Task: estimate the GFN1-xTB (tight binding) result for 2H-AlP (-1.5% equibiaxial strain in (0001)).
Answer: total energy per atom referenced to zero strain 4.852 meV/atom and average in-plane stress (σxx + σyy)/2 (tensile > 0) -2.487 GPa

Task: estimate the HISS result for orthorhombic Ta₂TiMoSi₄ in No. 25 (ε_[010] = -0.5%, uniaxial).
Answer: calculated Eg 0.00 eV